First-principles data

Hf3VS8 (hafnium vanadium sulfide) (#10), neutral vacancy on the S sublattice (v_S) (site 3 of 4), 24-atom host supercell by rVV10 → electronic density of states near the Fermi level (within about 0.4 eV) 0.487 states/eV per atom, near-EF spin polarization 50.83 %, total spin magnetic moment of the cell 3.562 μB, largest atomic spin magnetic moment 1.242 μB
CsYCdBr6 (cesium yttrium cadmium bromide) (#149), (11-20) surface, 14.3 Å slab by r²SCAN → surface energy per unit area 0.17 J m-2
In3GaSe3S (Pmc21), sheet, 1 layer by rVV10 → calculated electronic band gap 1.34 eV
AgSn2As3 (silver tin arsenide) (#9), (010) surface, 19.2 Å slab by GGA-PBEsol → work function 4.63 eV